DFT results

We ran TASK on r2SCAN geometries on In2O3 (Ia-3) with S on 2.08% of the O sites (9.5×10²⁰ cm⁻³) (periodic array of neutral dopants, at the undoped r2SCAN lattice, no spin-orbit coupling) (remark: not checked against measurements) and found that its number of free carriers per dopant in the host's bands is 0.00.